Computed values

[DFT-HSE06] ordered Mg0.25Cd0.25Zn0.5Se (I-42m, No. 121), temperature: 300: lattice thermal conductivity along c at 300 K by the Boltzmann equation in HSE06 = 7.70 W/(m K)
[r²SCAN+rVV10] CsDyBi2Se5 (101) surface (Pnma, No. 62): surface energy = 0.4 J/m2
[r²SCANh] K2CdSnTeSeS2 (P1, No. 1): formation energy = -1.0 eV/atom
[DFT-r2SCAN] wolframite-type InVO4: theoretical Kane energy of the transition across the least direct gap = 0.32 eV